1. cubic NbCo2Pt in #225: DFT (LDA) magnetic moment 0.15 Bohr magnetons per atom